Calculated properties

NiCu$_{6}$ (P$\bar{1}$) by r²SCAN -> a 2.523 Å, b 4.353 Å, c 7.527 Å, theoretical density 9.272 g cm⁻³, mean NN distance 2.496 Å, average distance d$_{avg}$ from Ni to the 12 nearest atoms 2.503 Å